Computed values

At the r²SCAN level, a F_i center in titanium silicide TiSi2 (space group Cmcm, No. 63) (another low-lying interstitial site, fluorine adjacent to 1 silicon and 2 titanium atoms, 1.18 Å from the nearest silicon position in the perfect crystal) shows a minimum F-Si distance of 1.69 Å and a minimum F-Ti distance of 2.08 Å.